Computed values

* amorphous InGaZnO<sub>4</sub> quenched at 3 K/ps, O atom (bonded to 2 In and 1 Zn; 3.84 Å from the defect) at an O vacancy (charge +2; the missing O was bonded to 2 In and 1 Zn; nearest metals In at 2.2 Å, Zn at 2.5 Å, Ga at 2.9 Å, In at 3.4 Å and Zn at 3.5 Å): DFT (r2SCAN) (remark: such values missed their lab check; a learned potential made the glass) NQCC C_Q for ¹⁷O 5.51 MHz, η (EFG) 0.38